First-principles data

Compound & Case & Method & Remark & Core-level Ge 2p binding-energy shift (relative to the perfect crystal) [eV] \\
\hline
Ge (germanium) & $\mathrm{O_{Ge}}$, at the measured lattice, charge 0, atom: Ge with 1 O at 1.85 Å and 3 Ge at 2.44 to 2.56 Å, 1.9 Å from the defect & HSE06 ΔSCF on r2SCAN geometries & such values missed their lab check; one k-point can split like atoms by about 0.3 eV; it made Ge-O's shifts about four times too small & 0.55 \\